First-principles data

We ran r2SCAN on TiAl [P4/mmm] (L10 structure, in uniaxial strain normal to (001), lateral lattice held) and found that its small-strain constrained modulus is 185 GPa. We ran r2SCAN on orthorhombic NiSi [Pnma] (MnP structure with b < a < c, strained uniaxially along the (001) normal, no lateral cell relaxation) and found that its small-strain constrained modulus is 257 GPa.